Pd2Ag7 (P-62m), In replacing Ag (InAg) (13-fold site), 1 out of 21 by HSE06 → density of states within about 0.4 eV of the Fermi energy 0.264 states/eV per atom
TiTa2W5 (I4/mmm), Mn replacing Ti (MnTi), 1 out of 4 by PBEsol → density of states within about 0.4 eV of the Fermi energy 0.670 states/eV per atom
ScTa2Al4 (I4/mmm) by LAK → density of states within about 0.4 eV of the Fermi energy 0.395 states/eV per atom
La2Ir4AlSn3 (P-4m2) by OFR2 → density of states within about 0.4 eV of the Fermi energy 0.615 states/eV per atom
Pd2Cu7Al2Sn (Imm2) by HSE06 → density of states within about 0.4 eV of the Fermi energy 0.259 states/eV per atom
MnAu5Al (P4/mmm), Co replacing Mn (CoMn), 1 out of 4 by r²SCAN (remark: doubtful: the run may have ended in a false, metastable or unconverged electronic or spin state) → density of states within about 0.4 eV of the Fermi energy 0.325 states/eV per atom, spin polarisation near the Fermi level 7.57 %, total spin magnetic moment of the cell 2.385 Bohr magnetons
CoAg7 (Fmmm) by r²SCAN → density of states within about 0.4 eV of the Fermi energy 0.292 states/eV per atom, spin polarisation near the Fermi level -10.75 %, largest on-site spin moment 1.991 Bohr magnetons
Y3ZrRh4 (P4/mmm), neutral Rh vacancy (VRh) (8-fold site), 32-atom supercell by r²SCAN+SOC → density of states within about 0.4 eV of the Fermi energy 0.568 states/eV per atom